Task: estimate the DFT (r2SCAN) result for Sn migration by the interstitial mechanism in YF3 (Pnma) (orthorhombic, charge 0).
Answer: migration barrier (along [0 1 0]) 0.76 eV and upper bound on the migration barrier (in all three dimensions) 1.45 eV

Task: estimate the hybrid DFT (HSE06) result for Sn hopping between interstitial positions in gallium oxide (Ga2O3) (β-phase, q = +4) (remark: r2SCAN's barrier changed by +0.36 eV from the smaller supercell to the larger, so it may not be converged in the cell's size; In r2SCAN a form with the displaced host atom further from the guest, or the host further rearranged, lies up to 0.5 eV below the lowest compact form; r2SCAN's value in the smaller cell, where this and the later corrections are taken, differs from the larger cell's by 0.36 eV; this method missed its lab check).
Answer: migration barrier (along [0 0 1]) 1.06 eV